DFT-r2SCAN gives tetragonal AgGa$_8$Al$_5$ (#82) an unscreened Drude plasma energy of 4.90 eV, a minimum unscreened plasma energy over polarizations of 4.82 eV, a lowest-energy plasmon of 14.01 eV, a plasmonic quality factor −ε$_1$/ε$_2$ at 633 nm of 0.74, a total solar absorptance of an opaque surface of 20 % and a daylight transmittance of a 10 nm film of 8 %. DFT-r2SCAN predicts that orthorhombic IrInGa$_2$ (#63) has an imaginary part of the interband dielectric function at 0.5 eV of 31, an imaginary part of the interband dielectric function at 0.75 eV of 35, an imaginary part of the interband dielectric function at 1 eV of 39, an imaginary part of the interband dielectric function at 1.25 eV of 25, an imaginary part of the interband dielectric function at 1.5 eV of 20 and an imaginary part of the interband dielectric function at 2 eV of 21. DFT-r2SCAN predicts that YPtSi3 (P2/m) has a Fermi-level density of states of 0.20 per eV per atom. r2SCAN+rVV10 predicts that cubic Rb$_2$CuInCl$_6$ (#225) has an electric field gradient V$_{zz}$ at Rb of 0.00 ×10²¹ V/m², an electric field gradient V$_{zz}$ at Cu of 0.00 ×10²¹ V/m², an electric field gradient V$_{zz}$ at In of 0.00 ×10²¹ V/m², an electric field gradient V$_{zz}$ at Cl of 14.3 ×10²¹ V/m², a chlorine electric field gradient (EFG) asymmetry parameter of 0.00 and a magnitude of e²qQ/h at the Cl site of 28.2 MHz.